DFT results

AuS2Cl in C2221 (under uniaxial strain of +0.5% in the [100] direction) was studied in PBEsol+D3, where its electron effective mass equals 0.44 electron masses.

Within HSE06, Pb3ZnSTe3 in R3m (on the lattice of Cd3ZnSTe3) (remark: doubtful: a control may not isolate what it is meant to, or may not be quite as described) is found to have an electron effective mass of 0.40 electron masses.

Within LDA, GaAlP2 in P3m1 (under biaxial strain of -1% in the (0001) plane) is found to have an electron effective mass of 0.27 electron masses.

Within r2SCAN, Cd2ZnS2Se in P3m1 (at 4.5 GPa) is found to have an electron effective mass of 0.15 electron masses.

Ba5Hf4O13 in I4/mmm (+2% axial strain along [001] at fixed cross-section) was studied in PBEsol, where its electron effective mass equals 0.49 electron masses.

Within PBEsol, MgZn4Se2Te3 in R3m (under uniaxial strain of +2% in the [11-20] direction) is found to have an electron effective mass of 0.10 electron masses.

Within optB88-vdW, MgY2SiO6 in R-3 is found to have an electron effective mass of 1.24 electron masses.

KIrTe2 in P-3m1 was studied in r2SCAN, where its electron effective mass equals 0.30 electron masses.

Within r2SCAN, C14H10Br2 in P21/c (at 1.5 GPa) (remark: doubtful: the result may have an error that comes from the set-up or the analysis) is found to have an electron effective mass of 2.70 electron masses.

Within LDA, NO2 (nitrogen dioxide) in P-1 (at 3 GPa) is found to have an electron effective mass of 1.97 electron masses.

Xe in P63/mmc (at 4 GPa) was studied in GLLB-SC, where its electron effective mass equals 0.32 electron masses.

GeSe2 (germanium diselenide) in I-42d (under biaxial strain of +1.6% in the (001) plane) was studied in r2SCAN, where its electron effective mass equals 0.69 electron masses.

La2TiN2S2 in I4/mmm was studied in LDA (remark: doubtful: the gap is so narrow that the bands may be inverted), where its electron effective mass equals 0.17 electron masses.

TlGaTe2 (thallium gallium telluride) in Ama2 was studied in mBJ, where its electron effective mass equals 0.58 electron masses.

Within HSE06, elpasolite Cs2KGaF6 (+3% axial strain along [001] at fixed cross-section) is found to have an electron effective mass of 0.47 electron masses.

CaBaP2Te3Se3 in P1 was studied in rev-vdW-DF2, where its electron effective mass equals 0.51 electron masses.

Within PBEsol, MgCdZn4Te6 in P3m1 is found to have an electron effective mass of 0.09 electron masses.

Within BEEF-vdW, LiSc2BiO6 in R3 (remark: doubtful) is found to have an electron effective mass of 0.80 electron masses.

Within LDA, scheelite-type lead tungstate in I41/a is found to have an electron effective mass of 0.92 electron masses.

Within HISS, C6H16O14 in P-1 (-1.5% biaxial strain in (001), no Poisson relaxation) is found to have an electron effective mass of 0.68 electron masses.

Within r2SCAN, K6Fe2O5 in Cm (+1.6% axial strain along [001] at fixed cross-section) is found to have an electron effective mass of 0.94 electron masses.

Ti3SnO8 in P2 (+1.5% axial strain along [100] at fixed cross-section) was studied in r2SCAN, where its electron effective mass equals 1.58 electron masses.

Within r2SCAN, Ca2ZrO2Se2 in I4/mmm is found to have an electron effective mass of 0.70 electron masses.

Sr4Zr3O10 in I4/mmm (+3% uniaxial strain along [100]) was studied in PBEsol, where its electron effective mass equals 0.52 electron masses.

Within N12, C2N2Se4 in P21/c is found to have an electron effective mass of 1.58 electron masses.

Within r²SCAN+rVV10, orthorhombic germanium monosulfide in Pnma (+5.4% [010]/[001] shear strain) is found to have an electron effective mass of 0.32 electron masses.

Within PBEsol, Cd8SeS3Te4 in C2 (on the lattice of Hg8SeS3Te4) is found to have an electron effective mass of 0.06 electron masses.

Mg2AgGaTe3Se in Cc was studied in r2SCAN, where its electron effective mass equals 0.16 electron masses.

CaZn2O3 in Immm was studied in LDA, where its electron effective mass equals 0.30 electron masses.

Rb3TcO4 in I-42m (under uniaxial strain of +2% in the [100] direction) was studied in HLE17, where its electron effective mass equals 2.85 electron masses.

Within r²SCAN+rVV10, GaSbSe in Cm (remark: doubtful) is found to have an electron effective mass of 0.56 electron masses.

La3CuGeS7 in P63 was studied in r2SCAN, where its electron effective mass equals 0.87 electron masses.